First-principles data

Within PBEsol, CdGa2O4 in Cc is found to have a mean Cd-site bond distance (CN = 5) of 2.386 Å.